According to DFT-r2SCAN, fluorite-type LuH2 [Fm-3m] has an electronic DOS at the Fermi energy of 0.18 per eV per atom. At the r²SCAN+rVV10 level, Ba(H2PO2)2 (barium hypophosphite) [Ccce, No. 68] shows a mean Bader atomic volume of barium of 24.1 Å^3, a mean Bader atomic volume of hydrogen of 9.9 Å^3, a mean Bader atomic volume of phosphorus of 4.8 Å^3 and a mean Bader atomic volume of oxygen of 17.4 Å^3. At the DFT-r2SCAN level, NbPd7Sb2 [I4/mmm, No. 139] (remark: metallic, and in good metals electrons carry most of the heat) shows a bulk modulus divided by modulus of rigidity of 3.57, a longitudinal wave velocity of 4.52 km s⁻¹, a transverse wave speed cT of 2.04 km s⁻¹, an average sound speed v_avg of 2.30 km s⁻¹, a Debye temperature (ΘD) of 263 K and a minimal lattice thermal conductivity (k_min) of 0.70 W/mK. At the r²SCAN shifted to the HSE06 gap level, La3Si2O8Cl [C2/c, No. 15] shows a 589 nm refractive index for polarization 46° off the c-axis of 1.82, a refractive index along the b axis at 589 nm of 1.83 and an index of refraction at 589 nm along a principal axis tilted 38° from a of 1.85. According to r²SCAN+U+rVV10, Fe2IrI8 [Cm] has a cell volume per atom of 36 Å³/atom. At the r²SCAN+rVV10 level, FrSeO2Cl [P2_1/m, No. 11] shows an electron band mass of 0.67 m_0. According to DFT-r2SCAN, Ca2Pd4ZnSi3 [P-4m2] has an unsigned quadrupole coupling constant (QCC) of Zn of 8.27 MHz and a Zn NQR frequency ν_NQR (highest line) of 2.48 MHz. According to DFT-r2SCAN, Li5InSe4 [Pmmn, No. 59] has a mean Bader charge on lithium atoms of 0.89 e, a mean Bader charge on indium atoms of 1.13 e and a mean Bader charge on selenium atoms of -1.39 e. At the DFT-r2SCAN level, Sr2CaAg3Sn4 [P-4m2, No. 115] shows a calculated band gap Eg of 0.0 eV. According to DFT-r2SCAN, SrCa3Co [P2_1/m, No. 11] has an E_form of 0.1 eV per atom. At the DFT-r2SCAN level, KDP-type ammonium dihydrogen arsenate shows a mean Bader atomic volume of nitrogen of 16.7 Å^3, a mean Bader atomic volume of hydrogen of 2.1 Å^3, a mean Bader atomic volume of arsenic of 8.1 Å^3 and a mean Bader atomic volume of oxygen of 18.0 Å^3. At the r²SCAN+U level, Cu2InF6 [P-1, No. 2] shows an occupation n_3d per Cu atom of 9.5, a Cu 3d-band center vs. VBM (occupied states) of -2.84 eV, an occupation n_5s per In atom of 0.4, an In 5s-band center vs. VBM (occupied states) of -8.43 eV, an occupation n_5p per In atom of 0.5 and an In 5p-band center vs. VBM (occupied states) of -6.80 eV. At the r²SCAN+rVV10 level, Rb3OsCl8 [P63mc] shows a magnetization M of 0.2 μ_B/atom. At the r²SCAN shifted to the HSE06 gap level, La5Y3O12 [I2_12_12_1, No. 24] shows a refractive index for 589 nm light polarised parallel to the a-axis of 1.97, a refractive index along the b axis at 589 nm of 1.96 and a refractive index for 589 nm light polarised parallel to the c-axis of 1.96. At the r²SCAN+rVV10 level, RbK3S2 [Pmc2_1, No. 26] shows a calculated minimum direct energy gap of 2.89 eV. At the DFT-r2SCAN level, K2Ti2Sn2O7 [P-3m1, No. 164] shows an electron effective mass in the ab plane of 0.90 m_0 and an electron m* (∥ c) of 3.5 m_0. At the DFT-r2SCAN level, LaRhGe [P2_1/c, No. 14] shows a nearest-neighbour Rh–Ge distance of 2.42 Å and a nearest-neighbour La–Rh distance of 2.85 Å. According to DFT-r2SCAN, antiperovskite Yb3SnO has an unscreened Drude plasma frequency ħω_p of 0.93 eV, an energy of the lowest-lying plasmon of 9.74 eV, a solar-weighted absorptance of an optically thick sample of 57 %, a T_lum (film thickness 10 nm) of 37 % and a mean imaginary dielectric constant ε₂ due to interband transitions at wavelengths of 800 to 2500 nm of 18. According to DFT-r2SCAN, Y2NiIr2 [C2/c] has an E_form of -0.7 eV per atom. According to DFT-r2SCAN, Ca2PdIn3 [Pmm2, No. 25] has a ρ × λ (worst axis) of 29.2 ×10⁻¹⁶ Ω m². At the DFT-r2SCAN level, HoCo2B2 [I4/mmm, No. 139] shows a reflectance dip wavelength of 410 nm and a reflectance at the dip of 36 %. According to DFT-r2SCAN, Hf3Zr13 [Amm2] has a calculated band gap in the presence of spin-orbit coupling of 0.00 eV. According to DFT-r2SCAN, Ca2AlGe3 [Pnma, No. 62] has a Ge–Ge nearest-neighbor distance of 2.48 Å, a nearest-neighbour Al–Ge distance of 2.57 Å and a nearest-neighbour Ca–Ge distance of 3.03 Å. At the DFT-r2SCAN level, L12 LuPt3 [Pm-3m, No. 221] shows an unscreened Drude plasma frequency ħω_p of 5.02 eV, an energy of the lowest-lying plasmon of 13.75 eV, a solar-weighted absorptance of an optically thick sample of 44 %, a T_lum (film thickness 10 nm) of 14 % and a mean imaginary dielectric constant ε₂ due to interband transitions at wavelengths of 800 to 2500 nm of 19.